Computed values

crystal & case & theory & remark & thermochemical threshold energy at 0 K [eV] \\
\hline
the gas-phase dissociative electron attachment e⁻ + IrCl3(NH2) → IrCl2(NH2)⁻ + Cl & - & r2SCAN-D4//ωB97X-D3(BJ) & not checked against measurements & 0.54 \\
gas-phase dissociative ionization e⁻ + InCl(NEt2) → InCl + NEt2⁺ (rearranged) + 2 e⁻ & - & PBE0-D3(BJ)//ωB97X-D3(BJ) & not checked against measurements & 5.72 \\
the gas-phase dissociative electron attachment e⁻ + AlH2(iPr) → AlH2 + iPr⁻ & - & r2SCAN-D4//ωB97X-D3(BJ) & not checked against measurements & 3.10 \\
gas-phase dissociative electron attachment e⁻ + Al(nPr)Cl → AlCl⁻ + nPr & - & CCSD(T)//ωB97X-D3(BJ) & not checked against measurements & 1.11 \\
the gas-phase dissociative electron attachment e⁻ + BMe2(NMe2) → BMe(NMe2)⁻ + CH3 & - & B2GP-PLYP-D3(BJ)//ωB97X-D3(BJ) & not checked against measurements & 4.43 \\
gas-phase dissociative electron attachment e⁻ + CF3COMe → CF3 + CH3CO⁻ & parent molecule: 1,1,1-trifluoroacetone & PBE0-D3(BJ)//ωB97X-D3(BJ) & not checked against measurements & 3.19 \\
electron-induced loss of a singly charged hydrogen cation from gas-phase Zr(O)H2 leaving neutral Zr(O)H and 2 free electrons & - & B2GP-PLYP-D3(BJ)//ωB97X-D3(BJ) & not checked against measurements & 16.46 \\
production of OH⁻ plus Os(OH)2 by dissociative attachment of a free electron to vapor-phase Os(OH)3 & - & r2SCAN-D4//ωB97X-D3(BJ) & not checked against measurements; includes a large, rough spin-orbit shift; a ground state's spin is unsure & 1.98 \\
production of CHCl⁻ plus CCl2 by dissociative attachment of a free electron to vapor-phase C2HCl3 & parent molecule: trichloroethylene & B2GP-PLYP-D3(BJ)//ωB97X-D3(BJ) & not checked against measurements & 4.66 \\
AlCl⁻ formation through loss of neutral H2O in DEA to gaseous AlCl(OH2) & - & B2GP-PLYP-D3(BJ)//ωB97X-D3(BJ) & not checked against measurements & 0.19 \\
In(OH2)⁺ + H + 2e⁻ channel in electron ionization of gaseous InH(OH2) & - & B2GP-PLYP-D3(BJ)//ωB97X-D3(BJ) & not checked against measurements & 7.48 \\
the gas-phase dissociative ionization e⁻ + CrO2F2 → CrOF2⁺ + O + 2 e⁻ & - & PBE0-D3(BJ)//ωB97X-D3(BJ) & not checked against measurements; the double hybrid and the other functionals disagree & 14.88 \\
reaction RhCl(CO)2(g) + e⁻ → RhCl(CO)⁺(g) + CO(g) + 2e⁻ & - & B2GP-PLYP-D3(BJ)//ωB97X-D3(BJ) & not checked against measurements & 11.32 \\
gas-phase reaction e + Se(NH2) → NH2⁺ + Se + 2e & - & CCSD(T)//ωB97X-D3(BJ) & not checked against measurements & 13.77 \\
Rh(CO)⁺ + H + 2e⁻ channel in electron ionization of gaseous RhH(CO) & - & CCSD(T)//ωB97X-D3(BJ) & not checked against measurements; some of this molecule's thresholds have a large triples correction & 10.74 \\
the gas-phase dissociative electron attachment e⁻ + Mo(NtBu)2(NMe2)2 → Mo(NtBu)2(NMe2) + NMe2⁻ & - & ωB97M-V//ωB97X-D3(BJ) & not checked against measurements & 2.63 \\
the gas-phase dissociative ionization e⁻ + HCOOH → HOCO + H⁺ + 2 e⁻ & parent molecule: formic acid & CCSD(T)//ωB97X-D3(BJ) & - & 17.85 \\
gas-phase dissociative electron attachment e⁻ + CH2NMe2 → CH3N(CH)CH3 + H⁻ & parent molecule: dimethylaminomethyl radical & ωB97M-V//ωB97X-D3(BJ) & not checked against measurements & 2.21 \\
gas-phase ion-pair dissociation e⁻ + CF3COF → CF2CFO⁺ + F⁻ + e⁻ & parent molecule: trifluoroacetyl fluoride & PBE0-D3(BJ)//ωB97X-D3(BJ) & not checked against measurements & 11.20 \\
gas-phase dissociative ionization e⁻ + MoO(OEt) → MoO + OEt⁺ (rearranged) + 2 e⁻ & - & CCSD(T)//ωB97X-D3(BJ) & not checked against measurements; some of this molecule's thresholds have a large triples correction & 10.95 \\
production of GeH3⁻ plus SnCl3 by dissociative attachment of a free electron to vapor-phase Sn(GeH3)Cl3 & - & PBE0-D3(BJ)//ωB97X-D3(BJ) & not checked against measurements & 1.03 \\
As(NH2)(g) + e⁻ → As(g) + NH2⁻(g) & - & r2SCAN-D4//ωB97X-D3(BJ) & not checked against measurements; a ground state's spin is unsure & 2.07 \\
gas-phase dissociative ionization e⁻ + Rh(iPr-amd)(CO) → Rh(CO)⁺ + iPr-amd + 2 e⁻ & iPr-amd: N,N'-diisopropylacetamidinato & PBE0-D3(BJ)//ωB97X-D3(BJ) & not checked against measurements & 11.02 \\
the gas-phase dissociative electron attachment e⁻ + Co(EtCp)2 → Co(EtCp)⁻ + EtCp & - & ωB97M-V//ωB97X-D3(BJ) & not checked against measurements & 2.99 \\
gas-phase dissociative ionization e⁻ + SnCl2(OEt) → SnCl(OEt)⁺ + Cl + 2 e⁻ & - & PBE0-D3(BJ)//ωB97X-D3(BJ) & not checked against measurements & 10.93 \\
the gas-phase dissociative electron attachment e⁻ + ZnMe(OH) → ZnMe + OH⁻ & - & PBE0-D3(BJ)//ωB97X-D3(BJ) & not checked against measurements & 2.63 \\
electron-induced loss of a singly charged iodine cation from gas-phase CFClBrI leaving neutral CFClBr and 2 free electrons & - & r2SCAN-D4//ωB97X-D3(BJ) & - & 12.08 \\
the gas-phase dissociative ionization e⁻ + MoF2Cl2 → MoFCl2⁺ + F + 2 e⁻ & - & ωB97M-V//ωB97X-D3(BJ) & not checked against measurements & 13.73 \\
reaction GeCl3(NC4H8)(g) + e⁻ → GeCl2(NC4H8)⁻(g) + Cl(g) & ligand: pyrrolidino & r2SCAN-D4//ωB97X-D3(BJ) & not checked against measurements & 0.79 \\
gas-phase dissociative ionization e⁻ + NHMe → NMe + H⁺ + 2 e⁻ & parent molecule: methylaminyl radical & ωB97M-V//ωB97X-D3(BJ) & not checked against measurements & 17.03 \\
gas-phase ionizing electron–SiH3(CF3) collision yielding H + SiH2(CF3)⁺ + 2e with the ion in a rearranged structure & - & B2GP-PLYP-D3(BJ)//ωB97X-D3(BJ) & not checked against measurements & 10.50 \\
the gas-phase dissociative electron attachment e⁻ + Ta(NtBu)(NEtMe) → Ta(NtBu) + NEtMe⁻ & - & ωB97M-V//ωB97X-D3(BJ) & not checked against measurements & 3.09 \\